DFT results

compound & case & theory & remark & result \\
\hline
reaction Co(tmeda)Cl2* → CoCl2* + tmeda* on Al/Co-terminated CoAl(110) & tmeda: tetramethylethylenediamine & harmonic transition-state theory on r2SCAN+rVV10//rev-vdW-DF2 & the same calculation in rev-vdW-DF2 missed its lab check on barriers; the energy of spin polarization is rev-vdW-DF2's; may be off by tenths of an eV, from the treatment of spin; may be too high, as its change with spin is borrowed; only an estimate, as no saddle converged; the slab's lower magnetic state isn't used & log10 of the forward rate coefficient in s⁻¹ at 200 °C 5.5; log10 of the forward rate coefficient in s⁻¹ at 300 °C 7.0; log10 of the forward rate coefficient in s⁻¹ at 400 °C 8.0; log₁₀(k_−1/s⁻¹), reverse step, per site with θ = 1 for each reacting adsorbate, T = 300 °C 6.0 \\
gaseous CrO2H2 & name: dihydridodioxochromium & B2GP-PLYP-D3(BJ)//ωB97X-D3(BJ) & not checked against measurements; the double hybrid and the other functionals disagree; spin-contaminated & ionization energy without geometry relaxation 14.30 eV; IE_ad (rearranged cation structure) 9.88 eV; electron affinity (adiabatic) 2.23 eV; vertical detachment energy (VDE) of the anion 2.53 eV \\
amorphous gallium-zinc oxide (1:1 Ga:Zn) & Zn atom (neighbours O at 1.92, 1.95 and 1.96 Å; H at 1.63 Å; nearest metal Zn at 2.99 Å; 1.63 Å from the defect) at an O vacancy holding two H (charge +2; as one H on metal and a hydroxyl; the missing O was bonded to 2 Ga and 1 Zn; nearest metals Ga at 1.7 Å, Ga at 2.1 Å, Zn at 2.2 Å, Zn at 3.3 Å and Zn at 3.5 Å) & r2SCAN ΔSCF & not checked against measurements; a learned potential made the glass; without the cell's charged background, about 0.2 eV higher per unit of positive charge & Zn 2p XPS binding energy shift vs. the mean over Zn atoms in the defect-free film 0.55 eV \\
amorphous Ga-Zn oxide (Ga:Zn = 2:1) & O atom (bonded to 3 Ga and 1 Zn; to 2 Ga and 1 Zn without the defect; 2.13 Å from the defect) at an O vacancy holding one H (charge +1; as H on metal; the missing O was bonded to 3 Ga; nearest metals Ga at 1.8 Å, Ga at 2.0 Å, Ga at 2.3 Å, Zn at 3.2 Å and Ga at 3.3 Å) & LAK on r2SCAN geometries & such values missed their lab check; a learned potential made the glass; the sign means little, as η is near 1 & ¹⁷O quadrupolar coupling constant C_Q 3.67 MHz \\
tetragonal (P42/nmc) ZrO₂ with Ce on 6.25% of the cation sites, the dopants occupying adjacent cation planes in turn, normal to the b axis of the polar phase & stress-free, Zr30Ce2O64 cell & HSE06 hybrid DFT & not checked against measurements & one third of the trace of the optical dielectric tensor 4.80 \\
reaction WCl(OH)(g) + e⁻ → WCl(g) + OH⁺(g) + 2e⁻ & - & CCSD(T)//ωB97X-D3(BJ) & not checked against measurements; a ground state's spin is unsure & thermochemical reaction threshold ΔE(0 K) 18.03 eV \\
amorphous Si3N4 with 4.3 NH2 and 4.3 NH per nm² & reaction N-H* + Hf(OiPr)4 → N-Hf(OiPr)3* + iPrOH (Hf(OiPr)4 = tetraisopropoxohafnium) at a full inhibitor layer of acetylacetone (enol) (bound by Hacac + NH2* → C5H7O2* + NH3; 3.4 per nm²), less one molecule per cell,, 1.16 nm² cell & r2SCAN+rVV10 & not checked against measurements; from a constrained structure, not a true saddle; its edge-sharing tetrahedra may be unusually reactive; one patch of a glass that a learned potential made; the slab has a lower form & TS energy relative to separated reactants 1.39 eV; transition-state destabilization by the inhibitor (positive if raised), inhibited minus uninhibited surface at their respective best sites 2.58 eV \\
amorphous In-Ga-Zn oxide (In:Ga:Zn = 1:2:1) & O atom (bonded to 1 In and 2 Ga; 3.95 Å from the defect) at an O vacancy holding one H (charge -1; as H on metal; the missing O was bonded to 1 Ga and 3 Zn; nearest metals Zn at 1.7 Å, Zn at 1.8 Å, Zn at 2.3 Å, Ga at 2.8 Å and In at 3.5 Å) & r2SCAN meta-GGA & not checked against measurements; a learned potential made the glass; metals trap two of the electrons, and in HSE06 such forms are almost never as stable as charge +1; without the cell's charged background, about 0.2 eV higher per unit of positive charge; with the core hole its sign may differ & O 1s binding energy shift in the initial-state approximation, relative to the O mean in the pristine film -0.11 eV; change in the atom's initial-state O 1s binding energy on introducing the defect -0.22 eV \\